DFT results

formula & symmetry & system & measured & method & remark & result \\
\hline
Cr1 In1 S5 Zn2 & P3m1 & - & - & r²SCAN+rVV10 & - & largest atomic moment 2.82 μB; magnetisation 0.00 T; lead of parallel spins over the best other order -5 meV per magnetic atom \\
Na2Se2O7 & P-1 & - & - & HSE06 & - & magnetic moment 0.00 μB per atom \\
Al4 C3 Mo1 & P6$_3$/mmc & - & - & r²SCAN & the magnetic order is undecided & magnetic moment 0.08 μB per atom \\
Rh1 Sb4 Sn1 Zr10 & I422 & - & - & r²SCAN & - & density 7.72 g/cm³; energy above competing phases 24 meV/atom; cohesive energy 5.48 eV/atom; states at Fermi level 0.72 per eV per atom \\
Ti1 U1 & Pmma & - & - & PBEsol & - & formation energy -0.06 eV per atom \\
stibiocolumbite (NbSbO$_4$) & - & - & band gap 3.12 eV (powder) & HSE06 & - & computed band gap 3.69 eV \\
Ga3 O6 Zr1 & R-3 & - & - & r²SCAN & - & formation energy -2.37 eV per atom \\
Fe1 Ir1 Si1 Ti1 & F-43m & (110) slab & - & r²SCAN & - & work function 4.49 eV \\
C2 O14 Si5 & P-4n2 & (112) slab & - & r²SCAN & - & surface energy 1.00 J/m² \\
stannite Ag$_2$CdGeSe$_4$ & - & - & - & r²SCAN+rVV10 & - & shear modulus 12 GPa; Young's modulus 34 GPa \\
S6 Sb3 Sc1 & Cmc2$_1$ & - & - & r²SCAN & - & density 4.04 g/cm³; energy above competing phases 7 meV/atom; cohesive energy 3.71 eV/atom \\
Nb2V4O9 & Cc & (111) surface & - & r²SCAN & - & surface energy 1.55 J/m² \\
Fe1 N4 Sr3 Y1 & P-1 & - & - & r²SCAN & - & largest atomic moment 1.82 μB; magnetisation 0.15 T; size of the spin polarisation at Fermi level 44 %; lead of parallel spins over the best other order 6 meV per magnetic atom \\
VCrCo2Si2 & Pmn21 & - & - & r²SCAN & - & bulk modulus 161 GPa \\
Al1 In1 O5 Sn1 & C2/m & - & - & r²SCAN+rVV10 & - & density 5.17 g/cm³; energy above competing phases 88 meV/atom; cohesive energy 5.31 eV/atom \\
α-Ga$_2$O$_3$ & - & - & - & AFQMC on cohesion (against r²SCAN) & - & correction by AFQMC to the cohesive energy 0.04 eV per atom \\
Fe1 O6 Sc3 & Pcca & - & - & r²SCAN+U & - & largest atomic moment 4.01 μB; magnetisation 0.00 T; lead of parallel spins over the best other order -60 meV per magnetic atom \\
Cu1 O4 Y2 & Cmce & - & - & DFT (HSE06) & - & band gap of the HSE06 run from which G0W0 starts 2.89 eV \\
Cu3 Ni1 O6 & R3 & - & - & r²SCAN+U & - & energy above competing phases 68 meV/atom; states at Fermi level 0.27 per eV per atom \\
P3 Ru2 & C2/m & - & - & r²SCAN+rVV10 & - & magnetic moment 0.00 μB per atom \\
Fe1 O4 Os1 & Cmmm & - & - & r²SCAN & - & formation energy -1.35 eV per atom \\
Co1 N5 Ti2 Y2 & R-3m & - & - & r²SCAN & - & density 5.38 g/cm³; energy above competing phases 204 meV/atom; cohesive energy 6.02 eV/atom; states at Fermi level 0.14 per eV per atom \\
N1 O3 Sc1 Y2 & R3m & - & - & r²SCAN & - & bulk modulus 165 GPa \\
Al1 La1 Mg1 Te4 & I-4 & - & - & r²SCAN+rVV10 & - & density 5.18 g/cm³; energy above competing phases 80 meV/atom; cohesive energy 3.92 eV/atom \\
Al1 Mo1 O4 V1 & Imma & - & - & r²SCAN+U & - & energy above competing phases 51 meV/atom \\
BaY2Te4 & Cm & - & - & HSE06 & - & computed band gap 1.55 eV \\
Ca5 Cl1 Cs2 F11 & Cmmm & - & - & r²SCAN & - & density 3.55 g/cm³; energy above competing phases 64 meV/atom; cohesive energy 5.03 eV/atom \\
AuSnBO4 & P1 & - & - & r²SCAN+rVV10 & - & formation energy -1.69 eV per atom \\
Be2 Co3 V1 & Cmmm & - & - & r²SCAN & - & shear modulus 127 GPa; Young's modulus 314 GPa \\
Hf2 Pd1 Ti2 & I4/mmm & - & - & r²SCAN & - & magnetic moment 0.00 μB per atom \\
B2 Lu1 Ru3 & P6/mmm & - & - & r²SCAN & - & magnetic moment 0.00 μB per atom \\
antiperovskite Mn$_3$CuN & - & - & Mn3CuN (tetragonal, P4/mmm): ordered moment 1.12 μB (for Mn, Mn III site, approximate) & r²SCAN & the magnetic order is undecided & largest atomic moment 3.18 μB; magnetisation 2.04 T; size of the spin polarisation at Fermi level 6 %; lead of parallel spins over the best other order 2 meV per magnetic atom \\